Simulation summary

DFT-PBE gives the B2 FeAl(110) surface (8.1 Å thick) an average nearest-neighbor distance of 2.511 Å, a film thickness (nucleus to nucleus) of 6.610 Å and a minimum interatomic distance of 2.501 Å.
r2SCAN+D3(BJ)-ATM gives the KO$_3$Br(11-20) surface (R3m, No. 160) (11.8 Å thick) a calculated electronic band gap of 4.5 eV.
DFT-PBE gives the (101) surface of ThCr2Si2-type SrCo2P2 (I4/mmm) (3.5 Å film) a work function φ of 4.5 eV.
HSE06@PBE gives the ordered Ge$_{0.25}$Si$_{0.75}$(100) surface (Pmn2$_1$, No. 31) (5.8 Å thick hydrogen-passivated film) a calculated lowest direct bandgap of 2.143 eV.